First-principles data

We ran DFT (PBE) on rock-salt TiB (space group Fm3̄m) and found that its density of states within about 0.2 eV of the Fermi level is 0.613 states/eV per atom and its mean Fermi velocity is 5.687 10⁵ m/s.
We ran DFT (PBE) on NbAu₃Se₃S (space group R3m) and found that its theoretical band gap is 0.41 eV.
When CuCo (space group P6̄m2) is calculated with DFT (PBEsol), the formation energy is 0.16 eV per atom.
When SnSi₂O₆ (space group C2) is calculated with revTPSS, the theoretical smallest direct gap is 3.566 eV.
When B3NP2 (space group P3m1) is calculated with HSE06 hybrid DFT, the theoretical smallest direct gap is 1.995 eV.
We ran r2SCAN meta-GGA on Cd4SeTe3 (space group P4/mmm) and found that its density of states within about 0.2 eV of the Fermi level is 0.329 states/eV per atom.
When orthorhombic FeSe (space group Cmme) (+0.75% biaxial strain in the (001) plane) is calculated with rVV10, the net magnetic moment is 0.00 μB per atom.
We ran SevenNet-l3i5 (machine-learned potential) on ordered Rb₀.₇₅Cs₀.₂₅Cl₀.₇₅I₀.₂₅ (space group Pm3̄m) (+2% uniaxial strain along [110]) and found that its energy relative to the unstrained cell is 0.222 meV/atom and its uniaxial stress, positive in tension is 0.090 GPa.